DFT results

BeCu2BrCl3 (space group Cm); HSE06; wavenumber of the lowest-lying optical phonon at the Brillouin zone centre (negative if imaginary) 52.35 cm⁻¹
InGaPAs (space group R3m), (0001) plane strained biaxially by -4.5%; HSE06; wavenumber of the lowest-lying optical phonon at the Brillouin zone centre (negative if imaginary) 42.83 cm⁻¹
Na2PbSe2 (space group P-3m1); PET-OMAD-S (machine-learned potential); wavenumber of the lowest-lying optical phonon at the Brillouin zone centre (negative if imaginary) 50.20 cm⁻¹
RbCl2 (space group I4/mmm); PBEsol; wavenumber of the lowest-lying optical phonon at the Brillouin zone centre (negative if imaginary) 22.69 cm⁻¹
SeS2 (space group P1); r2SCAN+D3(BJ); wavenumber of the lowest-lying optical phonon at the Brillouin zone centre (negative if imaginary) 33.58 cm⁻¹
Sr2HfTe4 (space group Pbam); r2SCAN; wavenumber of the lowest-lying optical phonon at the Brillouin zone centre (negative if imaginary) 13.82 cm⁻¹
Ga2Al3P3As2 (space group R3m); GFN1-xTB (tight binding); wavenumber of the lowest-lying optical phonon at the Brillouin zone centre (negative if imaginary) 38.76 cm⁻¹
SrAl2S2Se2 (space group Cccm); PET-MAD-S 1.6+D3(BJ) (machine-learned potential); wavenumber of the lowest-lying optical phonon at the Brillouin zone centre (negative if imaginary) 55.14 cm⁻¹; lattice thermal conductivity (κ_xx + κ_yy + κ_zz)/3 at 300 K 2.316 W/mK; κ_l,avg (300 K, no isotope scattering) 2.341 W/mK
zinc iodide (space group P-3m1), lattice parameters set to ZnAt2 values; HSE06+D3; wavenumber of the lowest-lying optical phonon at the Brillouin zone centre (negative if imaginary) 42.99 cm⁻¹
MnFeZn2 (space group Fm-3m); HSE06; wavenumber of the lowest-lying optical phonon at the Brillouin zone centre (negative if imaginary) 158.4 cm⁻¹
wolframite-type indium vanadate (space group P2/c), (100) plane strained biaxially by -0.75%; PBEsol; wavenumber of the lowest-lying optical phonon at the Brillouin zone centre (negative if imaginary) 80.94 cm⁻¹; mean high-frequency relative permittivity 6.898; orientationally averaged refractive index in the long-wavelength limit 2.627
Sr2Ru4Si2AsP (space group Amm2); MACE-MPA-0 (machine-learned potential); wavenumber of the lowest-lying optical phonon at the Brillouin zone centre (negative if imaginary) 93.86 cm⁻¹
Ni2GeO4 (space group Fd-3m), -1% biaxial strain in the (001) plane; rigid-ion Morse (force field); wavenumber of the lowest-lying optical phonon at the Brillouin zone centre (negative if imaginary) 158.3 cm⁻¹
Al3AsSb2 (space group Imm2), at a pressure of 6 GPa; PBEsol; wavenumber of the lowest-lying optical phonon at the Brillouin zone centre (negative if imaginary) 49.72 cm⁻¹; lattice thermal conductivity (κ_xx + κ_yy + κ_zz)/3 at 300 K 21.53 W/mK; κ_l,avg (300 K, no isotope scattering) 21.84 W/mK
LaZnSi (space group P63/mmc); HSE06; wavenumber of the lowest-lying optical phonon at the Brillouin zone centre (negative if imaginary) 106.3 cm⁻¹
L10 VPt, (100) plane strained biaxially by +4.5%, remaining dimensions unchanged; PBEsol; wavenumber of the lowest-lying optical phonon at the Brillouin zone centre (negative if imaginary) 127.1 cm⁻¹
Mg2Al2Te4Se (space group P-3m1), +1% strain applied along the [1-100] axis; vdW-DF; wavenumber of the lowest-lying optical phonon at the Brillouin zone centre (negative if imaginary) 31.10 cm⁻¹
Ga4AlAs5 (space group I-4m2); r2SCAN; wavenumber of the lowest-lying optical phonon at the Brillouin zone centre (negative if imaginary) 63.27 cm⁻¹
InAlP2 (space group P-4m2), (001) plane strained biaxially by +2%; r2SCAN; wavenumber of the lowest-lying optical phonon at the Brillouin zone centre (negative if imaginary) 110.3 cm⁻¹; lattice thermal conductivity (κ_xx + κ_yy + κ_zz)/3 at 300 K 36.79 W/mK; phonon thermal conductivity κ_ph in the plane normal to c at 300 K 42.12 W/mK; lattice thermal conductivity in the c direction at 300 K 26.13 W/mK; κ_l,avg (300 K, no isotope scattering) 36.89 W/mK
ReSSe (space group P-3m1); optB88-vdW; wavenumber of the lowest-lying optical phonon at the Brillouin zone centre (negative if imaginary) 16.75 cm⁻¹
Ag4Li2InGa (space group Cmmm), lattice parameters set to Ag4Zn2InGa values; HSE06; wavenumber of the lowest-lying optical phonon at the Brillouin zone centre (negative if imaginary) 43.03 cm⁻¹
BaPt3Ge2 (space group P6/mmm); PET-OMat-S (machine-learned potential) (remark: doubtful: it relaxed to a cell whose proportions differ from the given one's by over 8%); wavenumber of the lowest-lying optical phonon at the Brillouin zone centre (negative if imaginary) 33.66 cm⁻¹
BiSF (space group P3m1); r2SCAN+D3(BJ); wavenumber of the lowest-lying optical phonon at the Brillouin zone centre (negative if imaginary) 113.5 cm⁻¹
CsCl-type iron monosilicide, (111) plane strained biaxially by +2%; HSE06; wavenumber of the lowest-lying optical phonon at the Brillouin zone centre (negative if imaginary) 275.4 cm⁻¹